DFT results

DFT (r2SCAN) run on Y4AsP2 (space group Cmcm) finished: net moment = 0.0 μB per atom
DFT (r2SCAN) run on TcK4O5 (space group I4) finished: net moment = 0.1 μB per atom
DFT (r2SCAN) run on IrFe2Hf3 (space group P4/mmm) finished: net moment = 0.2 μB per atom
DFT (r2SCAN) run on Mn4CaS8 (space group R-3m) finished: net moment = 0.3 μB per atom